First-principles data

| Crystal | Space group | Method | Result |
|---|---|---|---|
| NaSrTiF6 | P212121 | r²SCAN+U | mean Bader basin volume V_Bader of Na 8.2 Å³; mean Bader basin volume V_Bader of Sr 17.2 Å³; mean Bader basin volume V_Bader of Ti 8.1 Å³; mean Bader basin volume V_Bader of F 16.4 Å³ |
| Pa₂CoBiO₈ | No. 82 | r²SCAN+U | calculated bandgap 1.10 eV |
| KYMo2O8 | Pbcn | DFT (r2SCAN) | splitting of the top two valence bands 0.00 eV |
| Ga₃ZnNb₁₂ | No. 47 | DFT (r2SCAN) | gallium 4p occupation number per atom 2.3; occupied Ga 4p band center relative to the Fermi level -2.74 eV |